First-principles data

At the harmonic transition-state theory on optB88-vdW//rev-vdW-DF2 level, the reaction CH3CHC(C)O* → CH2CHC(C)O* + H* on Ru(10-15) (remark: the same calculation in rev-vdW-DF2 missed its lab check on barriers) shows a decadic logarithm of the forward rate coefficient in s⁻¹ at 200 °C of 8.3, a decadic logarithm of the forward rate coefficient in s⁻¹ at 300 °C of 9.1, a decadic logarithm of the forward rate coefficient in s⁻¹ at 400 °C of 9.6 and a log10 k$_{b}$ (s⁻¹ per site, unit coverages) at 300 °C of 6.5.

According to harmonic transition-state theory on rev-vdW-DF2, the reaction Mo(C2H5)Cl3* → Mo(C2H4)Cl3* + H* on Mo(110) (remark: this method missed its lab check on barriers; a bond is so stretched that an adsorbate may be little more than its pieces) has a decadic logarithm of the forward rate coefficient in s⁻¹ at 200 °C of 8.2, a decadic logarithm of the forward rate coefficient in s⁻¹ at 300 °C of 9.1 and a decadic logarithm of the forward rate coefficient in s⁻¹ at 400 °C of 9.6.

At the harmonic transition-state theory on optB88-vdW//rev-vdW-DF2 level, the elementary step CH$_{2}$C(O)CHCHCHCH* + * → CH$_{2}$C(O)CHCCHCH* + H* on Rh(111) (remark: the same calculation in rev-vdW-DF2 missed its lab check on barriers) shows a decadic logarithm of the forward rate coefficient in s⁻¹ at 200 °C of 8.3, a decadic logarithm of the forward rate coefficient in s⁻¹ at 300 °C of 9.2, a decadic logarithm of the forward rate coefficient in s⁻¹ at 400 °C of 9.8 and a log10 k$_{b}$ (s⁻¹ per site, unit coverages) at 300 °C of 8.2.

According to harmonic transition-state theory on rev-vdW-DF2, the reaction CHOH* → CH* + OH* on Ir(111) precovered with 7.8 CH per nm² (supercell area of 1.03 nm²) (remark: this method missed its lab check on clean surfaces' barriers) has a decadic logarithm of the forward rate coefficient in s⁻¹ at 200 °C of 5.3, a decadic logarithm of the forward rate coefficient in s⁻¹ at 300 °C of 6.5, a decadic logarithm of the forward rate coefficient in s⁻¹ at 400 °C of 7.4 and a log10 k$_{b}$ (s⁻¹ per site, unit coverages) at 300 °C of 6.1.